First-principles data

SnGeSb₄Te₄S₄ in #8 by SevenNet-0 (machine-learned potential) (remark: doubtful: it includes the strain energy of another functional's geometry) -> enthalpy of mixing ΔH_mix from the Cm end members SnGeSb₄Te₈ and SnGeSb₄S₈ 22.26 meV per atom
Nb₃Mo₃C₅N in #157, bismuth substitutional on niobium (Bi_Nb), x_Bi = 16.7% by PBEsol -> DOS within ~0.4 eV of EF 0.460 states/eV per atom
LiAuI₄ in #14, neutral vacancy on the iodine sublattice (V_I) (2-fold site), supercell of 24 atoms by HSE06@PBE -> calculated largest energy gap near the Fermi level 2.073 eV, calculated gap between the highest occupied and lowest unoccupied levels 0.543 eV, net μ_spin per cell 1 μB, maximum site-projected spin moment 0.185 μB
C14 ZrMn₂, (101̄0) slab, 4.2 Å thick film by PBEsol -> WF 3.56 eV
HfZrSe4 in P21/m by PET-MAD-S 1.6+D3(BJ) (machine-learned potential) -> E_form -1.50 eV atom⁻¹
Mg₂ZnSTe₂ in #156, (112̄0) slab, 8.7 Å thick film by PBE -> average nearest-neighbour interatomic distance 2.546 angstrom, height difference between the highest and lowest nuclei in the film 7.413 angstrom, shortest interatomic distance 2.331 angstrom
Pb₃Sn₃S₃TeSe₂ in #8 by PBE+SOC (remark: doubtful: it includes the strain energy of another functional's geometry) -> E_form -0.45 eV atom⁻¹
HfWN₂ in #187, zirconium substitutional on hafnium (Zr_Hf), x_Zr = 25% by PBE -> DOS within ~0.4 eV of EF 0.177 states/eV per atom